Simulation summary

Q: What does SevenNet-0 (machine-learned potential) give for KLi$_{2}$InF$_{6}$ [No. 148]?
A: The lowest optical phonon frequency at Γ (imaginary shown as negative) is 86.14 cm^-1.

Task: estimate the DFT-HSE06 result for Sn3PtS7Te [R3m].
Answer: mean atomic volume 24.2 Å³ per atom

Q: What does DFT (LDA) give for arsenic(V) chloride [No. 194]?
A: The direction-averaged hole mass m$_{h}$ (harmonic mean) is 2.709 m0.

Q: What does DFT-r2SCAN give for Hf$_{6}$CoGa$_{2}$ [No. 189] (at 8 GPa)?
A: The mean atomic volume is 17.9 Å³ per atom.

Q: What does rev-vdW-DF2 give for HfPt$_{2}$S$_{2}$Se$_{4}$ [No. 8]?
A: The formation energy is -0.74 eV atom⁻¹.

Task: estimate the MS-B86bl result for CoSCl [No. 12] (remark: doubtful: it includes the strain energy of another functional's geometry).
Answer: formation energy -0.50 eV atom⁻¹

Q: What does rev-vdW-DF2 give for HgTeSe$_{2}$ [No. 12]?
A: The bulk elastic modulus is 33 GPa.

Task: estimate the DFT-r2SCAN result for C15 TiCo2 [Fd-3m].
Answer: unit-cell edge length a 6.580 Å, theoretical density 7.727 g/cm³ and mean nearest-neighbor separation 2.460 Å
Experimentally, it has a = 6.704 Å (cubic).

Q: What does DFT-r2SCAN give for Na$_{2}$Li$_{2}$TiS$_{2}$O$_{2}$ [No. 12]?
A: The unit-cell edge length a is 11.70 Å, the cell parameter along the b axis is 3.262 Å, the c-axis lattice parameter is 8.093 Å, the theoretical density is 2.730 g/cm³, the mean nearest-neighbor separation is 2.119 Å and the angle β between the conventional lattice vectors a and c is 126.6 degrees.

Task: estimate the DFT-r2SCAN result for LaPd$_{5}$ [No. 216].
Answer: theoretical density 10.31 g/cm³, mean nearest-neighbor separation 2.820 Å, unit-cell edge length a 7.562 Å and mean distance between the Pd site and its first-shell neighbors 2.872 Å

Q: What does LAK give for Rb$_{2}$AgCrI$_{6}$ [No. 164] (spins ferromagnetic)?
A: The net magnetization is 0.30 μB/atom.

Task: estimate the DFT-r2SCAN result for YSc4GaN6 [P3m1].
Answer: m$_{e}$* 0.32 m0

Q: What does DFT-PBEsol give for Lu$_{2}$Cu$_{2}$SrPbS$_{6}$ [No. 38] (+0.75% uniaxial strain along [100])?
A: The computed E$_{g}$ (direct) is 1.502 eV.

Q: What does DFT (LDA) give for Hf$_{4}$ZrC$_{4}$ [No. 87] (remark: doubtful: it includes the strain energy of another functional's geometry)?
A: The formation energy is -0.95 eV atom⁻¹.

Task: estimate the DFT-PBEsol result for CdAl$_{4}$Sb$_{4}$S [No. 160].
Answer: m$_{e}$* 0.12 m0

Q: What does DFT-HSE06 give for Sc$_{3}$Pd$_{2}$GaSn$_{3}$ [No. 174]?
A: The formation energy is -0.82 eV atom⁻¹.

Q: What does DFT-PBEsol give for KReF$_{6}$ [No. 166]?
A: The net magnetization is 0.25 μB/atom.

Task: estimate the DFT-HSE06 result for Fe$_{6}$Ga$_{2}$N [No. 225].
Answer: net magnetization 2.07 μB/atom

Q: What does DFT-PBEsol give for CrHgO$_{2}$ [No. 166] (spins parallel)?
A: The unit-cell edge length a is 2.903 Å, the c-axis lattice parameter is 21.77 Å, the theoretical density is 8.921 g/cm³ and the mean nearest-neighbor separation is 2.116 Å.

Task: estimate the optB86b-vdW result for Ag2CuIn3 [P3m1].
Answer: density of electronic states g(E) within roughly 0.2 eV on either side of the Fermi level 0.334 states/eV per atom

Q: What does DFT-r2SCAN give for MgTiBr$_{6}$ [No. 148]?
A: The computed E$_{g}$ (direct) is 1.534 eV.

Q: What does r²SCAN+rVV10 give for MnTaSe$_{3}$ [No. 11] (remark: doubtful: it relaxed to a cell whose proportions differ from the given one's by over 8%)?
A: The formation energy is -0.86 eV atom⁻¹.

Task: estimate the SCAN+rVV10 result for Ru3GaGe2 [P6/mmm] (P6/mmm order with 60% unlike pairs).
Answer: density of electronic states g(E) within roughly 0.4 eV on either side of the Fermi level 0.960 states/eV per atom

Q: What does mBEEF give for NiZnAs [No. 216]?
A: The formation energy is -0.29 eV atom⁻¹.

Task: estimate the mBEEF result for RhCo$_{3}$Ni$_{2}$Ga$_{6}$ [No. 139] (on the lattice of RhCo3Ni2Al6) (remark: doubtful).
Answer: net magnetization 0.29 μB/atom

Task: estimate the DFT-HSE06 result for Eu$_{2}$HgSeTe$_{2}$ [No. 139] (remark: doubtful: it relaxed to a cell whose proportions differ from the given one's by over 8%).
Answer: formation energy -1.28 eV atom⁻¹

Q: What does TM give for CaAuP [No. 194]?
A: The formation energy is -0.84 eV atom⁻¹.

Task: estimate the OFR2 result for W$_{2}$Pt$_{2}$AgAu [No. 74] (remark: doubtful: it includes the strain energy of another functional's geometry).
Answer: formation energy -0.13 eV atom⁻¹

Task: estimate the DFT-PBEsol result for YSc$_{5}$SiSe$_{3}$S$_{2}$ [No. 8].
Answer: mean atomic volume 19.5 Å³ per atom

Q: What does DFT-PBEsol give for HfCrRuAl [No. 216] (spins parallel)?
A: The maximum spin magnetic moment on a single atom is 2.671 μB.

Q: What does DFT-HSE06 give for bronze-phase titania (+1% uniaxial strain along [100])?
A: The computed band gap E$_{g}$ is 4.37 eV.
When TiO2 (TiO2 (B), C2/m) is measured, the band gap is 3.0 eV (n-type).

Task: estimate the TPSS result for TiCr$_{2}$ [No. 227] (remark: doubtful: the k-mesh, or the interpolation on it, may be too coarse).
Answer: density of electronic states g(E) within roughly 0.2 eV on either side of the Fermi level 0.557 states/eV per atom